## Im-3m W(110) on Im-3m Mo(110)
r²SCAN+rVV10 results
work of separation: 7.23 J/m²
minimum distance across the interface d_min: 2.73 angstrom
contact potential difference Φ(W) − Φ(Mo): 0.300 eV